DFT results

NaPbIn2Br5 (Cmc21) / r2SCAN+rVV10 / number of 4p electrons per bromine atom in filled states 5.4 / bromine 4p band centre (filled states only, valence band top at zero) -2.52 eV
Tb3CuSnS7 (P63) / DFT-r2SCAN / number of 3p electrons per sulfur atom in filled states 4.7 / sulfur 3p band centre (filled states only, valence band top at zero) -2.66 eV
La3Mg3Ir2In (P-62m) / DFT-r2SCAN / reflectance at 450 nm 57 % / reflectance at 550 nm 56 % / reflectance at 633 nm 58 % / reflectance at 650 nm 59 %
Y₅Ga₆ (Cmmm) / DFT-r2SCAN / ρλ along the worst axis 58.2 ×10⁻¹⁶ Ω m² / transport spin polarization 13 %
Li3Ra2TaN4 (C2/c) / DFT-HSE06 / computed minimum direct band gap 3.16 eV / computed Eg (with SOC) 3.11 eV / computed Eg^dir (with SOC) 3.11 eV
BaV₂As₂ (I4/mmm) / DFT-r2SCAN / number of 4p electrons per arsenic atom in filled states 4.2 / EF-referenced center of mass of the occupied As 4p partial DOS -3.12 eV
IrAsS (Pca2₁) / DFT-r2SCAN / Bader partial charge averaged over Ir sites 0.12 e / Bader partial charge averaged over As sites 0.38 e / Bader partial charge averaged over S sites -0.49 e
Sc3Co2Si4 (C2/m) / DFT-r2SCAN (remark: metallic, and in good metals electrons carry most of the heat) / B/G 1.57 / longitudinal acoustic velocity 7.47 km s⁻¹ / vt 4.38 km s⁻¹ / vm 4.86 km s⁻¹ / Debye temperature θD 583 K / lower limit of lattice thermal conductivity 1.5 W m-1 K-1
Sr₃Mg₉Ag₂ (Immm) / DFT-r2SCAN / formation enthalpy -0.06 eV/atom
Au8ZnAl2 (P-1) / DFT-r2SCAN / density of states at the Fermi level 0.22 per eV per atom
Rb₂MnNp₃S₈ (R3m) / r2SCAN+rVV10 / energy separation to the next valence band of the same spin 0.06 eV
K2NaH2Cl (P4/mmm) / DFT-r2SCAN / valence-band hole effective mass within the ab plane 1.4 m₀
CuMgCoF₆ (C2/c) / r2SCAN+U / average Bader volume per Cu atom 9.1 Å3 / average Bader volume per Mg atom 4.4 Å3 / average Bader volume per Co atom 9.1 Å3 / average Bader volume per F atom 12.9 Å3
Ti₅Ir₆Cu (Immm) / DFT-r2SCAN / density of states at the Fermi level 0.57 per eV per atom
α-molybdenum digermanide / DFT-r2SCAN / CIE L* 75 / CIELAB a* (+ red, − green) -1 / b* (CIELAB color) -2 / chroma in the CIE L*a*b* colour space 2
Sc₂Co₃Si₄ (Cmce) / DFT-r2SCAN / average interband dielectric loss factor ε″ over the 800–2500 nm band 34